First-principles data

Compound & System & Method & Remark & Em of the Ge–vacancy complex on Ir sites, ∥ [-101] [eV] & Em of the Ge–vacancy complex on Ir sites, ∥ [1-21] [eV] \\
\hline
Ge hopping along the Ir/TiN coincidence interface (Ir(111) ∥ TiN(111), Ti-terminated) & coincidence-site match of 16:13 surface cells, θ = 13.9°, TiN strain 0.8%, 0.8% & RPBE & the same calculation in r2SCAN missed its lab check; an idealized interface; metastable, as the host can rebuild around the defect & 2.21 & 2.21 \\